{"formula": "Zr2Si(100) surface", "sg": "I4/mmm", "case": "3.9 Å slab", "xc": "SG4", "density of states within about 0.2 eV of the Fermi level [states/eV per atom]": 1.391}